Calculated properties

Formula  Space group  Case  Method  Remark  Top optical phonon [cm-1]
ZnHf  #221  -  r2SCAN  without LO-TO splitting  167
Sb₂SeTe₂  -  free-standing 2D crystal, in-plane εxx = εyy = +0.75%  PBEsol  without LO-TO splitting  182
Nb₂SrCa₃O₉  #164  -  MACE-MPA-0 (machine-learned potential)  without LO-TO splitting  853
Ga₃InSe₄  #156  -  PET-OMat-S+D3(BJ) (machine-learned potential)  without LO-TO splitting  293